First-principles data

Calculations on LiMg2AlTe4 (space group I-42m) (at 1.5 GPa) with DFT (PBEsol) yield a lowest optical phonon at the zone centre (negative if imaginary) of 42.59 cm⁻¹, a mean electronic relative permittivity of 5.955, a long-wavelength refractive index (mean over directions) of 2.440 and a birefringence (extraordinary less ordinary index) of 0.028.
Calculations on TlHF2 (space group R-3m) (+1% uniaxial strain along [0001]) with DFT (r2SCAN) (remark: without LO-TO splitting) yield a top optical phonon of 1204 cm⁻¹.
Calculations on AlRh3 (space group Pm-3m, No. 221) with HSEsol+SOC yield a computed band gap of 0.00 eV.
Calculations on tungsten digermanide (space group I4/mmm, No. 139) (+0.5% strain applied along the [110] axis) with SCAN yield a density of states within about 0.2 eV of the Fermi level of 0.176 states/eV per atom and a mean Fermi velocity of 4.765 10⁵ m/s.